First-principles data

Task: estimate the HSE result for V_{In}-Ga_{In} in bixbyite In2O3 (In sites: CN = 6 to O, d_avg = 2.19 Å, and CN = 6 to O, d_avg = 2.19 Å, M = 2 μB (q = +1), 1 μB (q = 0)) (remark: the same atoms are lower as another defect; the host also self-traps holes; such energies were too low in their lab check).
Answer: vertical excitation energy from the VBM to the defect level, initial charge state +1 1.94 eV